First-principles data

Within HSE06, the point defect Ti_Mg in tetragonal ordered Mg0.5Zn0.5Se in No. 115 (an ordered alloy) (remark: this method missed its lab check on levels) is found to have an emission FWHM at 300 K for hole capture in charge state 0 of 0.34 eV.
Within DD-RSH-CAM, the point defect Ni_Si in tetragonal HfSiO4 in No. 141 (remark: this method missed its lab check on levels) is found to have an emission FWHM at 300 K for hole capture in charge state -2 of 0.78 eV.